DFT results

We ran hybrid DFT (HSE06) on Mg14CoCrO16 (Pmmm) and found that its largest absolute integrated magnetization in any Cr atomic sphere is 2.77 μ_B and its largest absolute integrated magnetization in any Co atomic sphere is 2.19 μ_B.
We ran hybrid DFT (HSE06) on Na2UNbO6 (P4mm) and found that its largest absolute integrated magnetization in any U atomic sphere is 0.87 μ_B.